First-principles data

Calculations on the band of the bend of SiH bonded to two N and O (the lower in wavenumber of 2 such; one mode per cell) at the reacting site after the step O-SiMe3* + SiH(NMe2)3 → O-SiH(NMe2)2* + SiMe3(NMe2) (earlier: SiMe3(NMe2) binds at O-H and loses NMe2 as HNMe2) on low-cristobalite SiO<sub>2</sub>(101) (single-silanol coverage: 4.9 nm⁻²) (1.6 nm² per periodic cell) with rev-vdW-DF2 (remark: not checked against measurements; the product may have lower forms) yield an IR intensity per cell from the dynamic dipole normal to the surface of 24 km/mol.